We ran GGA-PBEsol on RbNaPb2As2 (P3m1) (remark: without LO-TO splitting) and found that its highest phonon wavenumber at q = 0 (without LO–TO splitting) is 183 cm^-1.

When Mo2Ru4CuAl (R-3m) is calculated with SevenNet-l3i5 (machine-learned potential) (remark: without LO-TO splitting), the highest phonon wavenumber at q = 0 (without LO–TO splitting) is 316 cm^-1.

When Ag5Al2 (R-3m) is calculated with EAM (force field) (remark: without LO-TO splitting), the highest phonon wavenumber at q = 0 (without LO–TO splitting) is 256 cm^-1.

We ran PET-OMat-S (machine-learned potential) on Pd6Ge2Sb (P-62m) (remark: without LO-TO splitting) and found that its highest phonon wavenumber at q = 0 (without LO–TO splitting) is 215 cm^-1.

When ZrSn4S2Se8 (Cm) is calculated with SevenNet-0+D3(BJ) (machine-learned potential) (remark: without LO-TO splitting), the highest phonon wavenumber at q = 0 (without LO–TO splitting) is 251 cm^-1.

We ran GGA-PBEsol on CoMoAs2 (P6_3/mmc) (remark: without LO-TO splitting) and found that its highest phonon wavenumber at q = 0 (without LO–TO splitting) is 283 cm^-1.

We ran PET-OMat-S (machine-learned potential) on HfZr2NbN4 (P4/mmm) (remark: without LO-TO splitting) and found that its highest phonon wavenumber at q = 0 (without LO–TO splitting) is 566 cm^-1.

When Ti3RuZn2 (P4/mmm) is calculated with MACE-MPA-0 (machine-learned potential) (remark: without LO-TO splitting), the highest phonon wavenumber at q = 0 (without LO–TO splitting) is 245 cm^-1.